Simulation summary

Task: estimate the r2SCAN+rVV10 result for Ce1 I4 K1 (C2/m).
Answer: average partial charge on potassium by Bader partitioning 0.83 e, average partial charge on cerium by Bader partitioning 1.85 e and average partial charge on iodine by Bader partitioning -0.67 e